Calculated properties

- α-NaS (space group P-62m), +1% biaxial strain in the (0001) plane: DFT (PBE) electron band mass 0.38 m_e
- PbZnS2 (space group P3m1): DFT (PBE) enthalpy of formation -0.52 eV atom⁻¹